DFT results

| Formula | System | Functional | Remark | Result |
|---|---|---|---|---|
| CH3CC(a) → CH3C(a) + C(a) on the rhodium (111) surface | - | rev-vdW-DF2 | this method missed its lab check | activation energy from the adsorbed reactant 0.71 eV |
| BH3* → BH2* + H* on Mo(110) precovered with 10.7 F/nm² | surface cell area 1.12 nm² | r2SCAN+rVV10//rev-vdW-DF2 | the same calculation in rev-vdW-DF2 missed its lab check on clean surfaces' barriers; the layer rearranges into a higher form than its reference, and a lower one may exist; the layer has a lower arrangement that the search missed | activation energy from the adsorbed reactant 0.11 eV; reverse activation barrier from the separately adsorbed products 0.47 eV |
| CCH2CH2CCCH2CHC* → CCH2CH2CCCHCHC* + H* on Ru(0001) | - | RPBE//rev-vdW-DF2 | - | activation energy from the adsorbed reactant 0.82 eV |
| TaCl2(ads) → TaCl(ads) + Cl(ads) on ε-TaN(10-11) (N termination) | - | optB88-vdW//rev-vdW-DF2 | the same calculation in rev-vdW-DF2 missed its lab check | activation energy from the adsorbed reactant 0.21 eV |
| the reaction HI* → H* + I* on Si-terminated tetragonal MoSi2(112) | - | optB88-vdW//rev-vdW-DF2 | the same calculation in rev-vdW-DF2 missed its lab check | activation energy from the adsorbed reactant 0.07 eV; transition-state energy relative to the gas-phase reactant -0.30 eV |
| reaction Ir(acac)* → Ir(CH3C(O)CC(CH3)O)* + H* on Ir(211) | acac: acetylacetonate | r2SCAN+rVV10//rev-vdW-DF2 | the same calculation in rev-vdW-DF2 missed its lab check | activation energy from the adsorbed reactant 0.81 eV |
| CH3CHCH2* → CH3CCH2* + H* on Co(0001) | - | RPBE//rev-vdW-DF2 | - | activation energy from the adsorbed reactant 0.68 eV; transition-state energy relative to the gas-phase reactant 0.60 eV |
| CH3CH2CH2CH2(a) → CH3CH2CH2CH(a) + H(a) step on the C49-TiSi2(021) slab terminated by Si (bulk cell with a < c < b) | - | r2SCAN+rVV10//rev-vdW-DF2 | the same calculation in rev-vdW-DF2 missed its lab check | activation energy from the adsorbed reactant 1.03 eV |